{"formula": "4H-CSi", "case": "complex of Sc incorporated on the Si sublattice and a F interstitial defect, 4H, quasi-cubic Si site, q = -1, S = 1/2, approx. C1 symmetry", "xc": "hybrid DFT (HSE06)", "remark": "this charge is never the stable one", "total spin population on the C atoms [electrons]": 0.84, "total spin population on the F atoms [electrons]": 0.02, "total spin population on the Sc atoms [electrons]": 0.10, "total spin population on the Si atoms [electrons]": 0.04}